DFT results

Formula & Space group & Case & Method & Result \\
\hline
Ge2SiC3 & Cmc21 & gap: HSE06, wavelength: 589, thickness: 500 & DFT (r2SCAN) & computed Kane energy at the minimum direct band gap 0.05 eV \\
C15 KBi$_2$ & - & - & DFT (r2SCAN) & theoretical density 7.03 g/cm^3; E$_{hull}$ (compound itself excluded from the hull) -28 meV per atom; crystal binding energy relative to isolated atoms 2.16 eV atom⁻¹; total density of states (TDOS) at E$_F$ 0.39 per eV per atom \\